Computed values

With HSE06, we obtain for an O vacancy holding two H in amorphous InGaZnO4 (n-type limit (EF at the CBM), references ½O2 and ½H2) (remark: a learned potential made the glass; not checked against measurements; some of its traps are shallow in r2SCAN, and may ionise in a larger cell) a standard deviation of the site-dependent formation energy for the charge state q = 0 of 0.46 eV.
With rev-vdW-DF2, we obtain for atomic B adsorbed on Rh(111) precovered with 23.8 B per nm² (1.01 nm² cell) (remark: the surface itself rearranges; the layer has a lower arrangement that the search missed) a minimum B-B bond length between adsorbate and surface of 1.80 Å and a minimum bond length from adsorbed-species boron to surface rhodium of 2.03 Å.
Calculations on the reaction O-WF5* + AlEt3 → O-WEtF4* + AlEt2F (ligand swap with a co-reactant; following O-H* + WF6 → O-WF5* + HF; the grafted W is bonded to one O of the surface) on α-cristobalite SiO2(101) with 4.9 single silanols per nm² (1.63 nm² cell) with RPBE//r2SCAN+rVV10 (remark: not checked against measurements; the saddle covers only part of the step) yield an activation energy from the adsorbed state of 1.02 eV, a relative energy of the transition state (zero = separated reactants) of 0.99 eV, a reverse reaction barrier relative to the adsorbed product state of 1.15 eV and a ΔE‡_overall, largest rise from any state to a subsequent one, desorption step included of 1.02 eV.
With LDA, we obtain for tetragonal (P42/nmc) HfO2 with Si on 6.25% of the cation sites (clamped to the polar phase's (001) plane at -3% biaxial strain, in its own lowest orientation, one quasi-random Hf30Si2O64 cell) (remark: the same calculation in r2SCAN+rVV10 missed its lab check; the tetragonal cell is distorted, and is tetragonal only on average) a mean static k value at fixed strain of 28.6, a mechanically clamped static dielectric constant in the film's thickness direction, with the fourfold axis in that direction of 20.9, a minimum principal static dielectric constant (clamped, constant strain) of 18.5, an intermediate principal low-frequency dielectric constant at constant strain, ionic plus electronic of 27.1 and a highest principal component of the static clamped-strain permittivity of 40.3.
Calculations on the reaction HfH2* + F* + H2(g) → HfH3* + HF(g) at a top Hf atom (originally bonded to 5 F and 1 O) on amorphous HfO2 (6.7 F nm⁻²) (1.19 nm² supercell) with RPBE//r2SCAN+rVV10 (remark: not checked against measurements; one patch of a glass that a learned potential made; the surface is metastable, as it has a lower form) yield an energy of reaction for ligand uptake of 1.76 eV.
With rev-vdW-DF2, we obtain for cyclo[CCHCHCHCH] adsorbed on Co/Si-terminated CoSi2(110) (remark: this method missed its lab check) a formation energy with CH4(g) and H2(g) as reference states of 5.53 eV.
With r2SCAN, we obtain for cubic Ta (Im-3m, no. 229) (stretched equally in all directions within (111), thickness unconstrained) (remark: past the first instability in r2SCAN) a change in volume when biaxially strained by 20% of 28.0 %, a change in volume when biaxially strained by 22% of 31.7 %, a change in volume when biaxially strained by 24% of 35.5 %, a change in volume when biaxially strained by 26% of 39.5 %, a change in volume when biaxially strained by 28% of 43.5 % and a change in volume when biaxially strained by 30% of 47.5 %.
Calculations on the gas-phase reaction LaCl3(OMe2) → LaCl3 + Me2O with a collision-limit estimate on PBE0-D3(BJ) (remark: not checked against measurements) yield a log₁₀ of the upper-bound high-pressure-limit rate coefficient in s⁻¹ at 200 °C of 5.7, a log₁₀ of the upper-bound high-pressure-limit rate coefficient in s⁻¹ at 300 °C of 7.8 and a log₁₀ of the upper-bound high-pressure-limit rate coefficient in s⁻¹ at 400 °C of 9.3.